First-principles data

[HSE06] monoclinic Ca₂La₂Ru (space group P2/m, monoclinic), Ni on the Ru site (NiRu), substitution level 1/6: density of states within about 0.4 eV of the Fermi level = 0.777 states/eV per atom
[MS-B86bl] monoclinic LaNiAl (space group P2₁/c, monoclinic): density of states within about 0.4 eV of the Fermi level = 0.569 states/eV per atom
[r²SCAN] tetragonal HfMoSi₄ (space group P4/mmm, tetragonal), neutral vacancy on the Si sublattice (VSi) (9-fold site), 24-atom host supercell: density of states within about 0.4 eV of the Fermi level = 0.347 states/eV per atom
[HSE06] rhombohedral Ta₃W₃Mo (space group R3m, rhombohedral), neutral vacancy on the Mo sublattice (VMo), 28-atom host supercell: density of states within about 0.4 eV of the Fermi level = 0.625 states/eV per atom
[HSE06] CaCu6O8 (space group Fm-3m), neutral H interstitial, 30-atom cell: density of states within about 0.4 eV of the Fermi level = 0.318 states/eV per atom
[HSE06] monoclinic Ba₃Pt₇Sn₂ (space group C2/m, monoclinic): density of states within about 0.4 eV of the Fermi level = 0.312 states/eV per atom
[LDA] orthorhombic Ti₅GeSi₂ (space group Ama2, orthorhombic), neutral Si self-interstitial (Siᵢ), 32-atom host supercell: density of states within about 0.4 eV of the Fermi level = 0.715 states/eV per atom
[MS1] famatinite Cu3SbS4 (space group I-42m), Cd substituting for Sb, 1 in 4: density of states within about 0.4 eV of the Fermi level = 0.439 states/eV per atom